DFT results

Within r²SCAN+rVV10, a shorted thin-film capacitor of wurtzite-structured Zn$_{0.67}$Mg$_{0.33}$O(0001) with Hf-terminated HfN(111) as top and bottom electrodes (8 cation monolayers, zigzag-chain minority-cation order, rs-HfN epitaxially strained to the film, single-domain state) (remark: not checked against measurements) is found to have a bulk value of the average out-of-plane cation–anion polar shift of 0.61 Å. As on N's site in GaAl7N8 (Cm) (an ordered alloy, on the 2a site with 3 Al + 1 Ga neighbours at a mean 1.91 Å, in the growth that favours it most, with chemical potentials relative to the elements of -0.9 eV for As and -1.3 eV for N) was studied in r²SCAN with HSE06 band edges (remark: an unsure finite-size correction; not checked against measurements), where its defect formation energy ΔH$_D$,q (q = +5, E$_F$ = E$_V$) equals 3.68 eV. Within HSE06 ΔSCF on r²SCAN+rVV10 geometries, a surface O atom (bonded to Hf, and to C of the adsorbate; 0.6 Å above the adsorbate-free surface's top heavy atom) beside intact adsorbed Mo(CO)6 on pristine monoclinic HfO$_2$(001) (surface concentration Γ = 0.95 nm⁻²) (remark: its lab check passed, but had no case like this; the surface is metastable, as it has a lower form; a bond of the surface opens) is found to have an O 1s binding energy (referenced to the vacuum level of the adsorbate-free surface, calibrated to one measured line) of 537.25 eV and an O 1s binding energy shift relative to the substrate peak of 1.20 eV. the otherwise bare (10-10) surface of β-Si$_3$N$_4$ with 3.0 H adatoms per nm² (1.32 nm² supercell) was studied in r²SCAN+rVV10 (remark: a rebuilt layer, which a real surface needn't reach), where its surface-modification-induced change in vacuum level relative to the electrostatic potential at the slab center equals -0.74 eV. Within harmonic transition-state theory on optB88-vdW//rev-vdW-DF2, cleavage of adsorbed HI into coadsorbed H and I on an Mo(321) surface with a preexisting I coverage of 6.3 nm⁻² (supercell area of 1.11 nm²) (remark: the same calculation in rev-vdW-DF2 missed its lab check on clean surfaces' barriers; an adsorbed state may be short-lived) is found to have a log10 of the forward rate constant in s⁻¹ at 200 °C of 12.4, a log10 of the forward rate constant in s⁻¹ at 300 °C of 12.5 and a log10 of the forward rate constant in s⁻¹ at 400 °C of 12.6. Within rev-vdW-DF2, the reaction CH3OH* → CH3O* + H* on Ru(10-15) precovered with 1.8 (EtCp) per nm² (1.69 nm² cell) (remark: this method missed its lab check on clean surfaces' barriers; the clean surface's cell may differ in width) is found to have an E$_{TS}$(covered) − E$_{TS}$(clean), both relative to the gas phase of 0.34 eV. Within HSE06 ΔSCF on r²SCAN geometries, an O atom (neighbours In at 2.16 Å (which has 5 O), In at 2.16 Å (6 O), In at 2.22 Å (5 O), In at 2.41 Å (6 O); 2.7 Å from the defect) at interstitial H (charge -1; as H on metal; nearest metals In at 1.9 Å, In at 1.9 Å, In at 2.5 Å, In at 3.1 Å and In at 3.4 Å) in amorphous ternary oxide containing indium and zinc in a mole ratio of 2 to 1 (remark: not checked against measurements; a learned potential made the glass; the structure isn't a minimum in HSE06; usually not the lowest form at this charge; includes a lasting rearrangement of the glass; without the cell's charged background, about 0.2 eV higher per unit of positive charge) is found to have an O 1s core-level shift (CLS) from the mean O binding energy in the pristine film of -0.50 eV. The reaction AsH2* → AsH* + H* (decomposition of an adsorbed fragment; the group's H moves to a surface Sb atom that is three or more bonds from its site, and its As atom bonds to a surface Ga atom that is two bonds from its site) at two bonded surface atoms (Ga-AsH2 and Sb-H) on otherwise clean GaSb(110) (1.58 nm² cell) was studied in transition-state theory on rev-vdW-DF2//r²SCAN+rVV10 (remark: r2SCAN+rVV10 missed its lab check on barriers; the surface rearranged as it relaxed), where its log k (base 10, s⁻¹), 400 °C equals 2.2, its log k (base 10, s⁻¹), 550 °C equals 4.0 and its log k (base 10, s⁻¹), 700 °C equals 5.2.